{"formula": "W(001)/orthorhombic Hf0.5Zr0.5O2/W(001) stack", "case": "Hf atom (bonded to 1 H at 2.04 Å and 6 O at 2.06 to 2.26 Å; bonded to the added H; 2.9 Å into the orthorhombic Hf0.5Zr0.5O2 from the electrode's outer plane that the polarization points towards) at interstitial H (1.4 Å outside the electrode's outer plane that the polarization points towards) in a stack", "xc": "LAK ΔSCF on r²SCAN geometries", "remark": "atoms' shifts narrowly missed their lab check; one small model of the interface; a final state screened by an electron from the metal, up to 1 eV under the poorly screened one; the oxide's binding energies are probably too high", "Hf 4f core-level shift relative to the free HfF4 molecule (solid BE from E_F, molecular BE from E_vac) [eV]": -8.65}
{"formula": "monoclinic HfO2(010) between TiN(001) electrodes with 7.5 more O per nm²", "case": "Hf atom (bonded to 6 O at 2.02 to 2.19 Å; 2.0 Å from the defect's centre; 3.4 Å into the monoclinic HfO2(010) from the electrode's outer plane) at an O vacancy (4.1 Å into the monoclinic HfO2(010) from the electrode's outer plane) in a stack", "xc": "PBEsol ΔSCF on r²SCAN geometries", "remark": "atoms' shifts narrowly missed their lab check; one small model of the interface; includes a wider rearrangement of the stack; atoms move off their sites; the defect has rebonded away from its first site; a lower structure may be missing; the oxide's binding energies are probably too high", "Hf 4f core-level shift relative to the free HfF4 molecule (solid BE from E_F, molecular BE from E_vac) [eV]": -8.55}